Computed values

| Compound | Space group | Theory | Remark | Elastic constant C44 [GPa] | Poisson's ratio (Hill average) | Longitudinal speed of sound in a polycrystal [km/s] | Transverse speed of sound in a polycrystal [km/s] | Elastic Debye temperature [K] |
|---|---|---|---|---|---|---|---|---|
| TiMn2O6 | P-31m | SevenNet-0 (machine-learned potential) | not the ground state | 98.72 | 0.334 | 8.616 | 4.301 | 668.9 |